r2SCAN+U+rVV10 predicts that Tl3CoBr5 (I4/mcm, #140) has an electron density of states mass of 3.5 m_e, an effective density of conduction states at 300 K of 1.6e+20 per cm³, a distance to the next conduction band of its spin of 0.05 eV, a hole mass of 1.7 m_e, a hole density of states mass of 5.9 m_e and an effective density of valence states at 300 K of 3.6e+20 per cm³.

r2SCAN+rVV10 predicts that TlDyIn2Cl6 (R3) has an electron density of states mass of 3.8 m_e, an effective density of conduction states at 300 K of 1.9e+20 per cm³, a distance to the next conduction band of 0.45 eV, a hole mass of 3.0 m_e, a hole density of states mass of 2.8 m_e and an effective density of valence states at 300 K of 1.2e+20 per cm³.

r2SCAN meta-GGA gives HgPu(PO4)2 (C2/m, #12) an electron density of states mass of 4.7 m_e, an effective density of conduction states at 300 K of 2.6e+20 per cm³, a distance to the next conduction band of its spin of 0.29 eV, a distance to the conduction bottom of the other spin of 1.00 eV, a hole mass of 2.5 m_e and a hole density of states mass of 3.2 m_e.

r2SCAN meta-GGA gives Rb2Nb3O5Cl7 (C2/c, #15) an electron density of states mass of 8.7 m_e, an effective density of conduction states at 300 K of 6.4e+20 per cm³, a distance to the next conduction band of 0.00 eV, a hole mass of 5.2 m_e, a hole density of states mass of 5.8 m_e and an effective density of valence states at 300 K of 3.5e+20 per cm³.

r2SCAN+rVV10 gives CsThSe2Cl (P21/m) an electron density of states mass of 1.9 m_e, an effective density of conduction states at 300 K of 6.4e+19 per cm³, a distance to the next conduction band of 0.27 eV, a hole mass of 2.0 m_e, a hole density of states mass of 3.5 m_e and an effective density of valence states at 300 K of 1.7e+20 per cm³.

r2SCAN+rVV10 gives Cs2ReBrCl5 (I4mm, #107) an electron density of states mass of 3.9 m_e, an effective density of conduction states at 300 K of 2e+20 per cm³, a distance to the next conduction band of its spin of 0.04 eV, a hole mass of 3.8 m_e, a hole density of states mass of 4.6 m_e and an effective density of valence states at 300 K of 2.5e+20 per cm³.

r2SCAN meta-GGA gives Ge(SO3)2 (P21/c, #14) an electron density of states mass of 0.65 m_e, an effective density of conduction states at 300 K of 1.3e+19 per cm³, a distance to the next conduction band of 1.72 eV, a hole mass of 9.2 m_e, a hole density of states mass of 18 m_e and an effective density of valence states at 300 K of 1.9e+21 per cm³.

r2SCAN meta-GGA predicts that Mg2PdH4 (C2/c, #15) has an electron density of states mass of 1.1 m_e, an effective density of conduction states at 300 K of 3e+19 per cm³, a distance to the next conduction band of 0.34 eV, a hole mass of 0.85 m_e, a hole density of states mass of 2.9 m_e and an effective density of valence states at 300 K of 1.2e+20 per cm³.

r2SCAN+rVV10 predicts that CsY5S8 (C2/m, #12) has an electron density of states mass of 1.0 m_e, an effective density of conduction states at 300 K of 2.5e+19 per cm³, a distance to the next conduction band of 0.35 eV, a hole mass of 1.7 m_e, a hole density of states mass of 3.0 m_e and an effective density of valence states at 300 K of 1.3e+20 per cm³.

r2SCAN meta-GGA predicts that Na2BaSr2Sn2 (R-3m, #166) has an electron density of states mass of 1.2 m_e, an effective density of conduction states at 300 K of 3.3e+19 per cm³, a distance to the next conduction band of 0.14 eV, a hole mass of 0.86 m_e, a hole density of states mass of 1.3 m_e and an effective density of valence states at 300 K of 3.7e+19 per cm³.

r2SCAN+rVV10 predicts that SrAg2SnSe2S2 (C2, #5) has an electron density of states mass of 0.28 m_e, an effective density of conduction states at 300 K of 3.8e+18 per cm³, a distance to the next conduction band of 1.34 eV, a hole mass of 0.41 m_e, a hole density of states mass of 0.45 m_e and an effective density of valence states at 300 K of 7.5e+18 per cm³.

r2SCAN+U predicts that ZnNi2F6 (P42/mnm) has an electron density of states mass of 0.51 m_e, an effective density of conduction states at 300 K of 9.2e+18 per cm³, a distance to the next conduction band of its spin of 0.21 eV, a hole mass of 4.5 m_e, a hole density of states mass of 5.5 m_e and an effective density of valence states at 300 K of 3.2e+20 per cm³.

r2SCAN meta-GGA gives CsZnH3 (P21/c, #14) an electron density of states mass of 1.4 m_e, an effective density of conduction states at 300 K of 3.9e+19 per cm³, a distance to the next conduction band of 0.20 eV, a hole mass of 1.3 m_e, a hole density of states mass of 1.7 m_e and an effective density of valence states at 300 K of 5.3e+19 per cm³.

r2SCAN+rVV10 predicts that C9H7AgBF4N7 (P21/m, #11) has an electron density of states mass of 5.9 m_e, an effective density of conduction states at 300 K of 3.6e+20 per cm³, a distance to the next conduction band of 0.00 eV, a hole mass of 4.2 m_e, a hole density of states mass of 8.5 m_e and an effective density of valence states at 300 K of 6.2e+20 per cm³.

r2SCAN+rVV10 gives TlHgICl2 (P21/m) an electron density of states mass of 1.4 m_e, an effective density of conduction states at 300 K of 4.1e+19 per cm³, a distance to the next conduction band of 0.26 eV, a hole mass of 2.1 m_e, a hole density of states mass of 6.5 m_e and an effective density of valence states at 300 K of 4.1e+20 per cm³.

r2SCAN+rVV10 gives PbPdBr6 (C2/c, #15) an electron density of states mass of 2.4 m_e, an effective density of conduction states at 300 K of 9.2e+19 per cm³, a distance to the next conduction band of 0.00 eV, a hole mass of 3.3 m_e, a hole density of states mass of 5.2 m_e and an effective density of valence states at 300 K of 3e+20 per cm³.

r2SCAN meta-GGA gives SrAcTcN4 (P21/m, #11) an electron density of states mass of 1.9 m_e, an effective density of conduction states at 300 K of 6.5e+19 per cm³, a distance to the next conduction band of 0.60 eV, a hole mass of 4.7 m_e, a hole density of states mass of 9.9 m_e and an effective density of valence states at 300 K of 7.9e+20 per cm³.

r2SCAN+rVV10 gives Na2AuSb (Cmcm, #63) an electron density of states mass of 0.40 m_e, an effective density of conduction states at 300 K of 6.4e+18 per cm³, a distance to the next conduction band of 0.18 eV, a hole mass of 0.33 m_e, a hole density of states mass of 0.94 m_e and an effective density of valence states at 300 K of 2.3e+19 per cm³.

r2SCAN+rVV10 predicts that C13H17N3O (P21) has an electron density of states mass of 7.1 m_e, an effective density of conduction states at 300 K of 4.8e+20 per cm³, a distance to the next conduction band of 0.08 eV, a hole mass of 11 m_e, a hole density of states mass of 10 m_e and an effective density of valence states at 300 K of 8.2e+20 per cm³.

r2SCAN meta-GGA predicts that GaTaO4 (Cmmm, #65) has an electron density of states mass of 0.76 m_e, an effective density of conduction states at 300 K of 1.7e+19 per cm³, a distance to the next conduction band of 2.21 eV, a hole mass of 1.8 m_e, a hole density of states mass of 1.8 m_e and an effective density of valence states at 300 K of 6e+19 per cm³.

r2SCAN+rVV10 gives RbTl4Cl5 (Immm, #71) an electron density of states mass of 1.1 m_e, an effective density of conduction states at 300 K of 2.9e+19 per cm³, a distance to the next conduction band of 0.19 eV, a hole mass of 0.82 m_e, a hole density of states mass of 1.8 m_e and an effective density of valence states at 300 K of 5.9e+19 per cm³.

r2SCAN+rVV10 predicts that Rb3HPo (Pm-3m, #221) has an electron density of states mass of 0.31 m_e, an effective density of conduction states at 300 K of 4.4e+18 per cm³, a distance to the next conduction band of 0.56 eV, a hole mass of 1.2 m_e, a hole density of states mass of 2.8 m_e and an effective density of valence states at 300 K of 1.2e+20 per cm³.

r2SCAN+rVV10 predicts that Ge(SO4)2 (C2/c, #15) has an electron density of states mass of 1.1 m_e, an effective density of conduction states at 300 K of 2.8e+19 per cm³, a distance to the next conduction band of 1.37 eV, a hole mass of 13 m_e, a hole density of states mass of 21 m_e and an effective density of valence states at 300 K of 2.4e+21 per cm³.

r2SCAN+rVV10 gives Na3IrCl7 (Cm) an electron density of states mass of 3.4 m_e, an effective density of conduction states at 300 K of 1.6e+20 per cm³, a distance to the next conduction band of its spin of 2.38 eV, a distance to the conduction bottom of the other spin of 2.26 eV, a hole mass of 3.7 m_e and a hole density of states mass of 2.2 m_e.

r2SCAN meta-GGA gives CaCeN2 (I41/amd) an electron density of states mass of 25 m_e, an effective density of conduction states at 300 K of 3.2e+21 per cm³, a distance to the next conduction band of 0.00 eV, a hole mass of 1.9 m_e, a hole density of states mass of 5.7 m_e and an effective density of valence states at 300 K of 3.4e+20 per cm³.

r2SCAN+rVV10 predicts that Tl3Nd2NpS6 (C2/m, #12) has an electron density of states mass of 3.2 m_e, an effective density of conduction states at 300 K of 1.4e+20 per cm³, a distance to the next conduction band of its spin of 0.03 eV, a hole mass of 6.5 m_e, a hole density of states mass of 5.6 m_e and an effective density of valence states at 300 K of 3.3e+20 per cm³.

r2SCAN+rVV10 gives Ag3TaTe4 (P-43m, #215) an electron density of states mass of 2.4 m_e, an effective density of conduction states at 300 K of 9.1e+19 per cm³, a distance to the next conduction band of 0.35 eV, a hole mass of 0.58 m_e, a hole density of states mass of 1.4 m_e and an effective density of valence states at 300 K of 4.2e+19 per cm³.

r2SCAN+rVV10 predicts that LiTaCl6 (P-31m, #162) has an electron density of states mass of 6.8 m_e, an effective density of conduction states at 300 K of 4.4e+20 per cm³, a distance to the next conduction band of 0.13 eV, a hole mass of 2.8 m_e, a hole density of states mass of 4.3 m_e and an effective density of valence states at 300 K of 2.2e+20 per cm³.

r2SCAN meta-GGA gives HoSF (P4/nmm, #129) an electron density of states mass of 0.43 m_e, an effective density of conduction states at 300 K of 7.1e+18 per cm³, a distance to the next conduction band of 1.62 eV, a hole mass of 0.66 m_e, a hole density of states mass of 1.8 m_e and an effective density of valence states at 300 K of 6.1e+19 per cm³.

r2SCAN meta-GGA predicts that SrHfF6 (P21/c, #14) has an electron density of states mass of 0.98 m_e, an effective density of conduction states at 300 K of 2.4e+19 per cm³, a distance to the next conduction band of 0.06 eV, a hole density of states mass of 34 m_e, an effective density of valence states at 300 K of 5e+21 per cm³ and a distance to the next valence band of 0.00 eV.

r2SCAN+rVV10 predicts that NaInPu2Cl8 (P2/m) has an electron density of states mass of 21 m_e, an effective density of conduction states at 300 K of 2.3e+21 per cm³, a distance to the next conduction band of its spin of 0.17 eV, a hole density of states mass of 21 m_e, an effective density of valence states at 300 K of 2.4e+21 per cm³ and a distance to the next valence band of its spin of 0.01 eV.

r2SCAN meta-GGA predicts that Rb3OsBr2F6 (P-3m1) has an electron density of states mass of 41 m_e, an effective density of conduction states at 300 K of 6.5e+21 per cm³, a distance to the next conduction band of its spin of 0.00 eV, a hole mass of 12 m_e, a hole density of states mass of 15 m_e and an effective density of valence states at 300 K of 1.5e+21 per cm³.